DFT results

Within PBEsol at r2SCAN's lattice, the complex formed by a nitrogen atom occupying an oxygen lattice site and a boron atom occupying a magnesium lattice site in magnesium oxide (charge -2, C4v symmetry, local vibrational mode: the only one, mainly a stretch of B-N) (remark: its lab check passed, but had no case like this) is found to have a harmonic wavenumber of 1349 cm-1.